Simulation summary

## Si7C, isolated sheet
PET-OMAD-S (machine-learned potential) results
remark: doubtful: the cell and its end members may not have kept one structure
mixing enthalpy ΔH_mix referenced to the corresponding pure C and Si sheets: 157.9 meV per atom